Computed values

Calculations on Zr3AsTe3 (No. 11) with r2SCAN+rVV10 yield a C44 of 31.6 GPa, a C55 of 28.7 GPa, a C66 of 54.6 GPa, a C15 of -0.6 GPa, a C25 of -2.5 GPa and a C35 of -2.2 GPa.